First-principles data

Calculations on orthorhombic Cs3AgTe2 (No. 63) with HSE06 hybrid DFT yield a calculated minimum direct energy gap of 1.85 eV.
With r2SCAN+rVV10, we obtain for rhombohedral SrBi2S4 (No. 166) a lowest optical phonon frequency ω_opt(Γ) of 30 1/cm, a highest Γ-point phonon frequency including LO–TO splitting of 292 1/cm and a mean polar phonon frequency of 77 1/cm.
With DFT (PBE), we obtain for half-Heusler MgPdSb (wavelength: 633, thickness: 10) a color coordinate b* of -26, a C* (CIE L*C*h) of 26, a solar absorptance of a flat surface of 41 %, a luminous transmittance T_lum at a film thickness of 10 nm of 64 % and a photon-energy span of the hyperbolic band of 0.00 eV.
With r2SCAN+D4, we obtain for orthorhombic ScZr2O5Br (No. 59) a lowest optical phonon frequency ω_opt(Γ) of -58 1/cm and a highest Γ-point phonon frequency including LO–TO splitting of 719 1/cm.
Calculations on hexagonal NaNbB4 (No. 191) with r2SCAN meta-GGA yield a formation energy per atom of -0.42 eV atom⁻¹.
Calculations on rhombohedral K2LaAu2Se2 (No. 166) with r2SCAN meta-GGA yield a mean atomic volume of 30.9 Å³ per atom.
In experiments on Ho2O3 (Ia-3), the band gap is 5.3 eV. Calculations on B-type Ho2O3 with HSE06 hybrid DFT (remark: 4f levels left out) yield a calculated bandgap energy of 5.63 eV.
Calculations on Tl2Se4Cl (C2) with r2SCAN+rVV10 yield a magnetic moment of 0.00 μB/atom.
Calculations on trigonal MgBi (No. 164) with r2SCAN meta-GGA yield a magnetic moment of 0.00 μB/atom.
Calculations on monoclinic CaBiO2Br (No. 12) with r2SCAN+rVV10 yield a magnetic moment of 0.00 μB/atom.
With r2SCAN+rVV10, we obtain for monoclinic Hg3Sb2S6 (No. 12) a mass density of 5.91 g/cm^3 and a cohesive energy of 2.60 eV atom⁻¹.
With r2SCAN meta-GGA, we obtain for tetragonal Sc2MgH2 (No. 139) a magnetic moment of 0.00 μB/atom.